crystal & space group & system & method & total spin population on the B atoms [electrons] & total spin population on the Be atoms [electrons] & total spin population on the C atoms [electrons] & total spin population on the N atoms [electrons] \\
\hline
h-BN & P6_3/mmc & (C_B–Be_B) defect complex, at the measured lattice, charge -1, spin 1/2, about Cs symmetry & DD-PBE0 on HSE06 geometries & 0.35 & 0.01 & 0.51 & 0.13 \\